beta-NaS, uniaxial strain ε = +1% along [0001]
functional: DFT-HSE06
computed band gap Eg: 2.3 eV

AlBN2 (Pmm2)
functional: r2SCAN+D3(BJ)
computed band gap Eg: 2.9 eV

LaIr3B2 (P6/mmm)
functional: DFT-PBE
computed band gap Eg: 0.0 eV
experimental value: band gap 0 eV (CaCu5 type (hP6), a metal, no gap)

Ni2CoFe (Pmm2), uniaxial strain ε = -0.5% along [001]
functional: optB86b-vdW
computed band gap Eg: 0.0 eV